Computed values

Task: estimate the PBEsol result for a sheet of PbO (+1.5% biaxial strain in its plane).
Answer: electron affinity (EA) 2.19 eV

Task: estimate the PBEsol result for a sheet of HfS2.
Answer: electron affinity (EA) 5.21 eV